Calculated properties

With r²SCAN, we obtain for a NaBaBO3(001) slab in C2/m an ionization potential of 3.55 eV. With r2SCAN+rVV10, we obtain for a CdSe2O5(11-1) slab in C2/c an ionization potential of 6.76 eV. Calculations on a BaDy2MnO5(011) slab in Pnma with r2SCAN+U (remark: 4f levels left out) yield an ionization potential of 2.99 eV. Calculations on a MgCd2Se2S(100) slab in Cmc21 with r2SCAN+rVV10 yield an ionization potential of 6.53 eV.